DFT results

Formula  Case  Method  Remark  Result
O vacancy near the interface of SiO₂ on the polar faces of 4H-SiC  3.1 Å into the amorphous SiO2 from interface 1, the Si face, (0001), of 4H-SiC against SiO2, total charge 0, reaction: Si-Si + H2O → Si-OH + H-Si  HSE  one path at one site in one model; a route with other bond changes is lower; not checked against measurements  ΔETS vs. neutral site + H₂O(g) 3.25 eV
an O vacancy near the interface of monoclinic HfO2(001) on amorphous SiO2  2.2 Å into the amorphous SiO2 from interface 1, total charge 0, reaction: Si-Si + H2O → Si-OH + H-Si  HSE  one path at one site in one model; a route with other bond changes is lower; an end point may not be fully relaxed; not checked against measurements  ΔETS vs. neutral site + H₂O(g) 1.54 eV
regular Al-Sn bond near the interface of amorphous Al2O3 on SnO(001)  0.7 Å into the SnO from interface 1, total charge 0, reaction: Al-Sn + H2O → Al-OH + H-Sn  HSE06+D3(BJ)  one path at one site in one model; an end point may not be fully relaxed; not checked against measurements  ΔETS vs. neutral site + H₂O(g) 1.44 eV; energy change from the isolated neutral site and gaseous H₂O to the final state 0.02 eV
regular Hf-O bond near the interface of HfO2/nitrided SiO2 on Si(001)  1.1 Å into the amorphous SiO2 from interface 2, the first interface of SiO2 with HfO2, total charge 0, reaction: Hf-O + H2O → Hf-OH + H-O  RPBE  one path at one site in one model; no saddle lies above both ends; not checked against measurements  ΔETS vs. neutral site + H₂O(g) 2.62 eV